Simulation summary

ordered In0.4Al0.6Sb (No. 5), carriers: electrons | a model fitted to full electron-phonon transport (PBEsol, on bands fitted to HSE06's, with spin-orbit coupling) (remark: not converged) | maximum n-type power factor: 110.0 μW/(cm K²)
BeP2 (beryllium diphosphide) (No. 33), carriers: electrons | a model fitted to full electron-phonon transport (PBEsol, on bands fitted to HSE06's) | maximum n-type power factor: 54 μW/(cm K²)
ordered Ba0.5Sr0.5B2C2 (No. 97), carriers: electrons | a model fitted to full electron-phonon transport (PBEsol, on bands fitted to HSE06's) | maximum n-type power factor: 16 μW/(cm K²)